DFT results

B2 O4 Pd1 (I4̄2d), v_Pd, at (0, 0, 0), Wyckoff 4a by DFT-HSE06 (remark: further charges may be stable) → transition level ε(1−/2−) measured from the VBM 0.79 eV, transition level ε(1−/2−) measured down from the CBM 2.13 eV
La2 S5 Sn1 (Pbam), (010) surface plane, outermost layer S, subsurface La by DFT-r2SCAN → computed electronic band gap of the surface 0.20 eV